First-principles data

HSE06 on r²SCAN+rVV10 geometries predicts that a perovskite cell of 4 SrTiO₃ units with 1 of its titanium atoms replaced by zirconium ((001) film clamped to the lattice of LaNiO3, space group P4) (remark: not checked against measurements; for one orientation of the dopants) has a calculated band gap of 3.84 eV.
HSE06 on r²SCAN+rVV10 geometries predicts that polar Pca2₁ ZrO₂ containing In on 6.25% of cation sites together with compensating O-site vacancies on 1.56% of O sites (stress-free, one quasi-random Zr30In2O63 cell, lowest unconstrained path found for polarization reversal in 32 formula units) has a calculated band gap (at the transition state) of 5.01 eV.
HSE06 on r²SCAN+rVV10 geometries gives HfO₂ in the centrosymmetric, antipolar orthorhombic Pbca structure (clamped to the polar phase's (001) plane at +1% biaxial strain, in its own lowest orientation) (remark: not checked against measurements) a calculated band gap of 6.03 eV.
DFT-PBEsol gives monoclinic P21/c Hf₀.₅Zr₀.₅O₂ with 3.12% cation-site Ca doping and 1.56% of O sites vacant for charge compensation (clamped to the polar phase's (001) plane at -1% biaxial strain, in its own lowest orientation, one quasi-random Zr16Hf15CaO63 cell) (remark: not checked against measurements) a calculated band gap (counting any defect levels) of 3.78 eV.
HSE06 on r²SCAN+rVV10 geometries gives tetragonal P42/nmc ZrO₂ with Ge substituting 6.25% of the cations (clamped to the polar phase's (001) plane at -2% biaxial strain, in its own lowest orientation, one quasi-random Zr30Ge2O64 cell) (remark: not checked against measurements) a calculated band gap (counting any defect levels) of 5.84 eV.
HSE06 on r²SCAN+rVV10 geometries gives Ge-doped m-HfO₂ (P21/c), 25 cat% Ge (stress-free, one quasi-random Hf24Ge8O64 cell) (remark: not checked against measurements; the monoclinic phase is strongly distorted) a calculated band gap (counting any defect levels) of 5.16 eV.
DFT-PBEsol predicts that polar Pca2₁ HfO₂ containing Sr on 3.12% of cation sites together with compensating O-site vacancies on 1.56% of O sites (clamped to the polar phase's (001) plane at +1% biaxial strain, in its own lowest orientation, one quasi-random Hf31SrO63 cell) (remark: not checked against measurements) has a calculated band gap (counting any defect levels) of 3.70 eV.
HSE06 on r²SCAN+rVV10 geometries predicts that a 90° ferroelectric domain wall lying in the (101) plane of Pca2_1 ZrO₂ in the head-to-tail configuration (a twin that exchanges a and c, by the operation (c,b,a)) (remark: not checked against measurements) has a calculated band gap (of a single domain, on the supercell's k-mesh) of 5.52 eV, a calculated band gap (with the walls, on the supercell's k-mesh) of 5.40 eV, an upward shift of the valence band top from its single-domain position of 0.03 eV, a conduction band edge relative to a single domain's of -0.10 eV and a size of the potential step across the wall of 0.18 eV.
HSE06 on r²SCAN+rVV10 geometries gives polar Pca2₁ Hf₀.₅Zr₀.₅O₂ containing Mg on 3.12% of cation sites together with compensating O-site vacancies on 1.56% of O sites (clamped to the polar phase's (111) plane at 0% biaxial strain, in its own lowest orientation, one quasi-random Zr16Hf15MgO63 cell) (remark: not checked against measurements) a calculated band gap (counting any defect levels) of 5.25 eV.
r²SCAN+rVV10 predicts that cerium-doped ZrO₂ in the polar Pca2_1 phase, Ce on 12.5% of cation sites ((111) film at +2% biaxial strain, one quasi-random Zr28Ce4O64 cell) (remark: not checked against measurements) has a calculated band gap (counting any defect levels) of 2.23 eV.
r²SCAN+rVV10 gives antipolar orthorhombic (Pbca) HfO2 with Ce on 12.5% of the cation sites, with the dopants clustered on neighbouring sites (stress-free, Hf28Ce4O64 cell) (remark: not checked against measurements) a calculated band gap (counting any defect levels) of 2.44 eV.
HSE06 on r²SCAN+rVV10 geometries gives the 180° polarization domain wall on (11-20) in wurtzite-structure GaN (the armchair inversion boundary, at +4% biaxial strain across the polar axis) (remark: not checked against measurements; small changes of the gap are unreliable) a calculated band gap (of a single domain, on the supercell's k-mesh) of 2.65 eV, a calculated band gap (with the walls, on the supercell's k-mesh) of 2.63 eV, an upward shift of the valence band top from its single-domain position of 0.03 eV and a conduction band edge relative to a single domain's of 0.01 eV.
HSE06 on r²SCAN+rVV10 geometries gives the polar o-phase of ZrO₂ (Pca2_1) with Si substituting 6.25% of the cations and 1.56% of the O sites left vacant without charge compensation (stress-free, one quasi-random Zr30Si2O63 cell, uniform polarization reversal with the polar and spacer layers swapping roles) a calculated band gap (at the transition state) of 2.19 eV.
HSE06 on r²SCAN+rVV10 geometries gives zb-Al₀.₆₇Sc₀.₃₃N:Lu with Lu on 4.17% of cation sites (stress-free, one quasi-random Al30Sc16Lu2N48 cell) (remark: this method missed its lab check) a calculated band gap (counting any defect levels) of 3.92 eV.
HSE06 on r²SCAN+rVV10 geometries gives titanium-doped Hf₀.₅Zr₀.₅O₂ in the polar Pca2_1 phase, Ti on 25% of cation sites (stress-free, one quasi-random Hf12Zr12Ti8O64 cell, uniform polarization reversal through the tetragonal structure) (remark: the tetragonal structure is no minimum here, so the path may pass by others) a calculated band gap (at the transition state) of 4.56 eV.
r²SCAN+rVV10 predicts that tetragonal (P42/nmc) HfO2 with Yb on 6.25% of the cation sites and compensating vacancies on 1.56% of the O sites (stress-free, one quasi-random Hf30Yb2O63 cell) (remark: not checked against measurements; 4f levels left out) has a calculated band gap (counting any defect levels) of 4.91 eV.
DFT-HSE06 gives tetragonal (P42/nmc) HfO₂ co-doped with Gd on 6.25% and Sc on 6.25% of the cation sites, with compensating vacancies on 3.12% of the O sites (stress-free, one quasi-random Hf28Gd2Sc2O62 cell) (remark: not checked against measurements; the tetragonal cell is distorted, and is tetragonal only on average; 4f levels left out) a calculated band gap (counting any defect levels) of 5.93 eV.
HSE06 on r²SCAN+rVV10 geometries predicts that Ti-doped Pbcn HfO₂ (6.25 cat.% Ti) (clamped to the polar phase's (001) plane at -2% biaxial strain, in its own lowest orientation, one quasi-random Hf30Ti2O64 cell) (remark: not checked against measurements) has a calculated band gap (counting any defect levels) of 5.33 eV.
DFT-PBEsol predicts that tetragonal (P42/nmc) ZrO2 with Gd on 3.12% of the cation sites, Ga on 3.12% of the cation sites and compensating vacancies on 1.56% of the O sites (stress-free, one quasi-random Zr30GdGaO63 cell) (remark: not checked against measurements; 4f levels left out) has a calculated band gap (counting any defect levels) of 4.02 eV.
DD-PBE0 on r²SCAN+rVV10 geometries predicts that perovskite SrTiO3 with 3 Ba for Sr in 4 formula units (lowest arrangement found, (111) film at 0% biaxial strain, space group Pm) (remark: not checked against measurements; for one orientation of the dopants) has a calculated band gap of 3.71 eV.
HSE06 on r²SCAN+rVV10 geometries gives the zinc-blende phase of AlN in which magnesium substitutes for 2.08% of the cations and oxygen for 2.08% of the anions (stress-free, one quasi-random Al47MgN47O cell) (remark: this method missed its lab check) a calculated band gap (counting any defect levels) of 4.33 eV.
DFT-HSE06 predicts that polar orthorhombic (Pca21) Hf0.5Zr0.5O2 (stress-free, one quasi-random Hf16Zr16O64 cell) has a calculated band gap of 5.74 eV.
HSE06 on r²SCAN+rVV10 geometries gives polar Pca2₁ HfO₂ containing Mg on 3.12% of cation sites together with compensating O-site vacancies on 1.56% of O sites (clamped to the polar phase's (001) plane at -1% biaxial strain, in its own lowest orientation, one quasi-random Hf31MgO63 cell) (remark: not checked against measurements) a calculated band gap (counting any defect levels) of 5.38 eV.
HSE06 on r²SCAN+rVV10 geometries gives vacancy-compensated layered hexagonal Al₀.₇₅Sc₀.₂₅N (buckling fixed at zero, 18.8 cation% Be, 6.25% of N sites vacant) (stress-free, one quasi-random Al27Sc12Be9N45 cell) (remark: this method missed its lab check) a calculated band gap (counting any defect levels) of 2.69 eV.
HSE06 on r²SCAN+rVV10 geometries gives polar Pca2₁ ZrO₂ containing Al on 6.25% of cation sites together with compensating O-site vacancies on 1.56% of O sites (stress-free, one quasi-random Zr30Al2O63 cell, lowest unconstrained path found for polarization reversal in 32 formula units) a calculated band gap (at the transition state) of 5.08 eV.
DD-PBE0 on r²SCAN+rVV10 geometries predicts that rock-salt MgO with 4 Sr for Mg in 16 formula units (one quasi-random cell, stress-free, space group P1) (remark: not checked against measurements) has a calculated band gap of 5.91 eV.
DFT (LDA) gives tetragonal (P42/nmc) Hf₀.₅Zr₀.₅O₂ co-doped with 12.5 at.% La and 12.5 at.% Nb (cation basis) (stress-free, one quasi-random Hf12Zr12La4Nb4O64 cell) (remark: not checked against measurements) a calculated band gap (counting any defect levels) of 3.20 eV.
DFT-r2SCAN predicts that polar Pca2₁ ZrO₂ containing Ba on 3.12% of cation sites together with compensating O-site vacancies on 1.56% of O sites ((111) film at +2% biaxial strain, one quasi-random Zr31BaO63 cell) (remark: not checked against measurements) has a calculated band gap (counting any defect levels) of 4.21 eV.
DFT (LDA) gives polar Pca2₁ HfO₂ containing Cr on 18.8% of cation sites together with compensating O-site vacancies on 4.69% of O sites (stress-free, one quasi-random Hf26Cr6O61 cell) (remark: not checked against measurements) a calculated band gap (counting any defect levels) of 0.69 eV.
HSE06 on r²SCAN+rVV10 geometries predicts that polar Pca2₁ Hf₀.₅Zr₀.₅O₂ containing Al on 6.25% of cation sites together with compensating O-site vacancies on 1.56% of O sites ((001) film at -1% biaxial strain, one quasi-random Hf15Zr15Al2O63 cell) (remark: not checked against measurements) has a calculated band gap (counting any defect levels) of 5.23 eV.
DFT (LDA) gives zinc blende GaN with Mg on 25% of the cation sites and Ta on 12.5% of the cation sites (stress-free, one quasi-random Ga30Mg12Ta6N48 cell) (remark: the same calculation in HSE06 missed its lab check) a calculated band gap (counting any defect levels) of 1.31 eV.
r²SCAN+rVV10 predicts that wurtzite AlN alloyed with B at 8.33% of the cation sites ((0001) film at +1% biaxial strain, one quasi-random Al44B4N48 cell) (remark: the same calculation in HSE06 missed its lab check) has a calculated band gap (counting any defect levels) of 4.74 eV.